Computed values

Task: estimate the GGA-PBEsol result for rhombohedral cadmium zirconate (R32).
Answer: effective mass of electrons 0.36 mₑ

Q: What does DFT-LDA give for Cd3F2Br4 (I4/mmm)?
A: The effective mass of electrons is 0.24 mₑ.

Task: estimate the GGA-PBEsol result for InGaAl2SeS5 (Pm).
Answer: effective mass of electrons 0.37 mₑ

Q: What does DFT-LDA give for monoclinic GeBiSbTe4 (P21/m)?
A: The effective mass of electrons is 0.11 mₑ.

Q: What does DFT-LDA give for tetragonal AgNaCl2 (P4/mmm)?
A: The effective mass of electrons is 0.28 mₑ.

Task: estimate the GGA-PBEsol result for monoclinic Rb3CsSe6 (Cm).
Answer: effective mass of electrons 0.50 mₑ

Task: estimate the GGA-PBEsol result for SnGe2N4 (P21/m).
Answer: effective mass of electrons 0.19 mₑ

Q: What does DFT-LDA give for trigonal Cd3Mg3S3Te2Se (P31m)?
A: The effective mass of electrons is 0.14 mₑ.